1. tetragonal Hf2TaFe3 (space group P4/mmm): r2SCAN meta-GGA states at the Fermi level 0.48 per eV per atom
2. La2Pt4AgSn3 (space group P-4m2): r2SCAN meta-GGA states at the Fermi level 0.51 per eV per atom
3. hexagonal Hf6CoTe2 (space group P-62m): r2SCAN meta-GGA states at the Fermi level 0.48 per eV per atom
4. tetragonal Ba5In4Bi5 (space group P4nc): r²SCAN+rVV10 states at the Fermi level 0.61 per eV per atom